crystal  symmetry  case  method  remark  result
In₂O₃ in the amorphous state  -  In atom (bonded to 5 O; 3.99 Å from the defect) at an O vacancy holding one H (charge -1; as H on metal; the missing O was bonded to 3 In; nearest metals In at 1.4 Å, In at 1.9 Å, In at 2.3 Å, In at 3.1 Å and In at 3.8 Å)  LAK on r2SCAN geometries  such values missed their lab check, which had only other elements; a learned potential made the glass; metals trap two of the electrons, and in HSE06 such forms are almost never as stable as charge +1  quadrupole coupling constant C_Q of ¹¹⁵In 311 MHz
a-InGaZnO₄ cooled at a rate of 3 × 10¹² K/s  -  O atom (bonded to 2 In, 1 Ga and 1 Zn; 3.72 Å from the defect) at interstitial H (charge -1; as H on metal; nearest metals Zn at 1.6 Å, Zn at 1.8 Å, Ga at 3.0 Å, Zn at 3.4 Å and Zn at 3.4 Å)  LAK on r2SCAN geometries  such values missed their lab check; a learned potential made the glass; usually not the lowest form at this charge; includes a lasting rearrangement of the glass; the sign means little, as η is near 1  electric quadrupole coupling constant C_Q of the O-17 nucleus 2.92 MHz
Al-Ca compound Al₄Ca  I4/mmm, tetragonal  -  TASK  not checked against measurements  resistivity–mean free path product for transport along a, constant-λ approximation 17.9 ×10⁻¹⁶ Ω m²; product of bulk resistivity and electron mean free path for current along c, with constant mean free path 37.5 ×10⁻¹⁶ Ω m²; (ρ₀λ)_avg, average over transport directions, constant mean free path 21.6 ×10⁻¹⁶ Ω m²
H-atom loss on electron ionization of gaseous BH₂(NH₂) (products: BH(NH₂)⁺ + H + 2 e⁻)  -  -  ωB97M-V//ωB97X-D3(BJ)  not checked against measurements  0 K thermochemical threshold energy 11.34 eV
a-HfO₂ slab with 6.7 surface OH per nm²  -  reaction O-H* + Ru(tmm)(CO)3 → O-Ru(CO)3(tmm·H)* (Ru(tmm)(CO)3 = tricarbonyl(trimethylenemethane)ruthenium) at a full inhibitor layer of trimethoxy(propyl)silane (bound by Si(nPr)(OMe)3 + H* → SiC5H13O2* + CH4O; 2.5 per nm²), less one molecule per cell,, A = 1.19 nm², P = 10 Pa  transition-state theory on optB88-vdW//r2SCAN+rVV10  not checked against measurements; one patch of a glass that a learned potential made; other bonds change too; with estimated vibrations  log₁₀ of the net reaction rate per surface site (s⁻¹) at 150 °C, side reactions ignored -7.5; log₁₀ of the net reaction rate per surface site (s⁻¹) at 250 °C, side reactions ignored -6.4; log₁₀ of the net reaction rate per surface site (s⁻¹) at 350 °C, side reactions ignored -6.7
the reaction cyclo[C(CH)CCCHCH]* → CHC(C)CHCHC* on Si-terminated NiSi2(111)  -  -  harmonic transition-state theory on RPBE//rev-vdW-DF2  the surface itself rearranges; the saddle has no imaginary mode on a rigid slab  log10 of the reverse rate coefficient in s⁻¹ at 300 °C 3.4
SiOCH, modeled as methylated amorphous SiO₂ with 2.8 Si-CH₃ and 1.4 OH per nm²  -  bis(2,4-dimethylpentadienyl)ruthenium adsorbed on a full inhibitor layer of acetic acid (bound by AcOH + OH* → C2H3O2* + H2O; 0.7 per nm²), A = 1.45 nm² per cell  transition-state theory on optB88-vdW//r2SCAN+rVV10  not checked against measurements; one patch of a glass that a learned potential made; the slab may have a lower form; with estimated vibrations  log10(k_des/s⁻¹) for molecular desorption at 150 °C 10.3; log10(k_des/s⁻¹) for molecular desorption at 250 °C 12.0; log10(k_des/s⁻¹) for molecular desorption at 350 °C 13.1
2D heterojunction of monolayer HfSe₂ and polar α-In₂Se₃-structured monolayer In₂S₃  -  1×1/1×1 stack, matching strain applied to the polar layer, its 6-fold side facing HfSe₂ and its polarization P pointing away  optB86b-vdW  not checked against measurements; rough, as the gap is nearly or fully closed  interlayer E_bind 21.76 meV/Å^2; distance from the top atomic plane of the lower layer to the bottom atomic plane of the upper layer 2.960 Å
otherwise bare Si(001)-2×1 surface with a full top layer of Ge atoms  -  reaction SiH4(g) → SiH3* + H* (dissociative adsorption) at the two atoms of one dimer (bare Ge and bare Ge), A = 2.36 nm² per surface cell  rev-vdW-DF2//r2SCAN+rVV10  r2SCAN+rVV10 missed its lab check on barriers  Ea (relative to the adsorbed state) 0.67 eV; apparent barrier referenced to separated reactants 0.37 eV; reverse barrier 1.65 eV; overall energy barrier (largest rise from any state to a later one) 0.67 eV
H-passivated Si(111) surface with one H bonded to each top-layer Si  -  band of the antisymmetric deformation of CH3 bonded to Si (6 modes per cell) at the reacting site after the step Si-H* + SiMe3(NMe2) → Si-SiMe3* + HNMe2, in-plane cell area of 1.2 nm²  r2SCAN+rVV10  the product may have lower forms  harmonic wave number of the lowest-energy mode in the band 1429 cm^-1; harmonic vibrational frequency of the band's highest mode 1452 cm^-1
gaseous Ru(allyl)Br(CO)3⁺  -  doublet, cation of: (allyl)bromotricarbonylruthenium  ωB97X-D3(BJ)  -  shortest center-to-ligand Ru-C distance 1.981 Å; longest Ru(center)–C(ligand) distance 2.261 Å; Ru–Br interatomic distance 2.395 Å; minimum Br-Ru-C angle 85 degrees; largest angle subtended at Ru by Br and C 105 degrees; Br-Ru-allyl angle 137 degrees
amorphous mixed oxide of indium, gallium and zinc in the atomic proportions 2:1:1  -  In atom (bonded to 5 O; to 6 O without the defect; 2.56 Å from the defect) at an O vacancy (charge 0; the missing O was bonded to 4 In; nearest metals In at 1.9 Å, In at 2.2 Å, In at 2.6 Å, In at 2.7 Å and Zn at 3.2 Å)  LAK on r2SCAN geometries  such values missed their lab check, which had only other elements; a learned potential made the glass  quadrupole coupling constant C_Q of ¹¹⁵In -82 MHz
the fifth intermediate in the aqueous cleavage of the Si-O bond of SiF3-OAs(OH)2 (a cluster model of arsenic-doped oxide) by HF2⁻  -  3 further explicit waters, etchant at 1 mol/L, associative path; at this point: adduct  ωB97M-V/SMD//B3LYP-D4  -  bond order (Wiberg) of the Si–O linkage to the departing fragment 0.41; net atomic charge of the silicon centre from intrinsic atomic orbitals 1.99 e; q_IAO(leaving O) -0.77 e
Al(CH₃)₃Cl* dissociation into Al(CH₃)₂Cl* and CH₃* on the Al/Ir-terminated IrAl(110) surface  -  -  harmonic transition-state theory on optB88-vdW//rev-vdW-DF2  the same calculation in rev-vdW-DF2 missed its lab check on barriers  log10 of the forward rate constant in s⁻¹ at 200 °C 12.1; log10 of the forward rate constant in s⁻¹ at 300 °C 12.2; log10 of the forward rate constant in s⁻¹ at 400 °C 12.3; log10(k_rev/s⁻¹) at 300 °C, per site at unit coverages 2.7
the gas-phase dissociative ionization e⁻ + GeClBr → GeBr + Cl⁺ + 2 e⁻  -  -  ωB97M-V//ωB97X-D3(BJ)  not checked against measurements  0 K thermochemical threshold energy 17.01 eV
a-Al₂O₃ slab with 7.2 surface OH per nm²  -  H2O adsorbed on a full inhibitor layer of (dimethylamino)trimethylsilane (bound by SiMe3(NMe2) + H* → SiC3H9* + C2H7N; 2.7 per nm²), A = 1.11 nm² per cell  r2SCAN+rVV10  one patch of a glass that a learned potential made; the slab has a lower form  minimum O(molecule)–Al(surface) distance 2.28 Å; minimum H(molecule)–O(surface) distance 1.71 Å; relative lengthening of the molecule's most elongated O-H bond upon adsorption 4 %; Bader charge of the adsorbate -0.04 e